Within PBE0-D3(BJ)/SMD//B3LYP-D4, the aqueous cleavage of the Si-O bond of SiF3-OSiH3 (a cluster model of SiO2) by H3PO4 (6 further explicit waters, etchant at 1 mol/L, associative path) (remark: this method missed its lab check) is found to have a Gibbs energy of the third intermediate relative to the separated reactants (adduct, 25 °C) of 27.6 kJ/mol, a Gibbs energy of the fourth transition state relative to the separated reactants (Si-O breaks, 25 °C) of 48.0 kJ/mol and a Gibbs energy of the product complex relative to the separated reactants (25 °C) of 31.0 kJ/mol.
Si–O bond cleavage in the silicon oxynitride cluster model Si(NH2)(OH)2-OSiH3 by H2F3⁻ in aqueous solution (3 additional explicit water molecules, 1 M etchant, associative mechanism) was studied in PBE0-D3(BJ)/SMD//B3LYP-D4 (remark: this method missed its lab check), where its Gibbs energy of the third intermediate relative to the separated reactants (adduct, 25 °C) equals -15.2 kJ/mol, its Gibbs energy of the fourth transition state relative to the separated reactants (Si-O breaks, 25 °C) equals 3.2 kJ/mol and its Gibbs energy of the product complex relative to the separated reactants (25 °C) equals -36.5 kJ/mol.
the Si–N bond-breaking reaction of Si(NH2)2(OH)-NH2 (a cluster representing silicon nitride) with HF and HCl in water (associative mechanism, 3 additional explicit waters, preformed etchant complex at 1 mol/L) was studied in r2SCAN-D4/SMD//B3LYP-D4 (remark: this method missed its lab check), where its Gibbs energy of the third intermediate relative to the separated reactants (adduct, 25 °C) equals -100.6 kJ/mol, its Gibbs energy of the fourth transition state relative to the separated reactants (Si-F forms, 25 °C) equals -76.3 kJ/mol, its Gibbs energy of the fourth intermediate relative to the separated reactants (adduct, 25 °C) equals -165.3 kJ/mol, its Gibbs energy of the fifth transition state relative to the separated reactants (Si-N breaks, 25 °C) equals -130.2 kJ/mol and its Gibbs energy of the product complex relative to the separated reactants (25 °C) equals -173.6 kJ/mol.
Within PBE0-D3(BJ)/SMD//B3LYP-D4, combined attack by H3PO4(aq) and H3O⁺(aq) on the SiON model cluster Si(NH2)2(OH)-OSiH3 with rupture of the Si–O bond (associative mechanism, 3 additional explicit waters, preformed etchant complex at 1 mol/L) (remark: this method missed its lab check) is found to have a Gibbs energy of the third intermediate relative to the separated reactants (adduct, 25 °C) of -25.5 kJ/mol, a Gibbs energy of the fourth intermediate relative to the separated reactants (adduct, 25 °C) of -86.6 kJ/mol, a Gibbs energy of the fifth transition state relative to the separated reactants (Si-O forms, 25 °C) of -52.0 kJ/mol, a Gibbs energy of the fifth intermediate relative to the separated reactants (adduct, 25 °C) of -74.9 kJ/mol, a Gibbs energy of the sixth intermediate relative to the separated reactants (adduct, 25 °C) of -74.4 kJ/mol and a Gibbs energy of the seventh intermediate relative to the separated reactants (adduct, 25 °C) of -57.7 kJ/mol.